Q: What does HSE06 on r²SCAN+rVV10 geometries give for polar o-ZrO<sub>2</sub> with 6.25% of the cations replaced by Si ((001) film, -3% biaxial strain, one Zr<sub>30</sub>Si<sub>2</sub>O<sub>64</sub> SQS, lowest-barrier unconstrained switching path found, 32 f.u.)?
A: The calculated VBM–CBM gap (at the transition state) is 5.37 eV.

Task: estimate the DD-PBE0 result for interstitial fluorine in amorphous indium gallium zinc oxide (In:Ga:Zn = 5:1:3) (site-averaged, E<sub>F</sub> at the CBM, relative to ½F<sub>2</sub>) (remark: a learned potential made the glass; not checked against measurements).
Answer: defect formation energy E^f[X^q] for q = -1 -3.16 eV